First-principles data

crystal; symmetry; method; result
ordered Hg0.25Zn0.75Te0.75S0.25; Cm, no. 8; HSE; "mean interatomic distance between sulfur and its 4 nearest neighbouring atoms 2.493 Å; mean interatomic distance between tellurium and its 4 nearest neighbouring atoms 2.687 Å"
Ag2CdSnSe2S2; Pm, no. 6; r²SCAN; "mean interatomic distance between sulfur and its 4 nearest neighbouring atoms 2.529 Å; mean interatomic distance between selenium and its 4 nearest neighbouring atoms 2.644 Å"
BeCu2SnSe3S; P1, no. 1; HSE; mean interatomic distance between sulfur and its 4 nearest neighbouring atoms 2.298 Å
CuHg2GaSeS3; P1, no. 1; r²SCAN; mean interatomic distance between sulfur and its 4 nearest neighbouring atoms 2.438 Å
Mg2BeHgZn2TeS5; P1, no. 1; r²SCAN; mean interatomic distance between sulfur and its 4 nearest neighbouring atoms 2.403 Å
Zn3SeS2; Cc; GGA-PBEsol; mean interatomic distance between sulfur and its 4 nearest neighbouring atoms 2.326 Å
Pd2SO; Fmmm, no. 69; r²SCAN; mean interatomic distance between sulfur and its 4 nearest neighbouring atoms 2.235 Å
Y4Te3Se3S; C2, no. 5; r²SCAN; "mean interatomic distance between sulfur and its 4 nearest neighbouring atoms 2.770 Å; mean interatomic distance between selenium and its 4 nearest neighbouring atoms 2.841 Å"